DFT (PBEsol) run on rubidium permanganate (RbMnO₄) (Pnma, No. 62) finished: theoretical max. energy gap near E_F = 2.077 eV, theoretical energy gap between occupied and unoccupied states = 2.077 eV
PBEsol+DMFT run on kusachiite (copper bismuth oxide) (remark: not the ground state) finished: maximum long-time d-shell magnetic moment in the paramagnetic phase = 0.813 μB, max. d-shell μ_inst = 0.929 μB